Task: estimate the mBJ result for MgZnSn2O6 (R3).
Answer: theoretical electronic band gap 3.07 eV

Task: estimate the PET-OMat-S (machine-learned potential) result for A15 Zr3Au (Pm-3n) (ε_biax = +1% in the (110) plane).
Answer: ΔE vs. the undeformed cell 2.552 meV atom⁻¹ and mean in-plane stress (negative in compression) 1.940 GPa

Q: What does LDA give for rock salt HfB (Fm-3m) (remark: without LO-TO splitting)?
A: The maximum zone-center phonon frequency (no LO-TO splitting) is 474 cm⁻¹.

Q: What does GGA-PBE give for Zr2V2WMo (C2/m)?
A: The bulk elastic modulus is 173 GPa.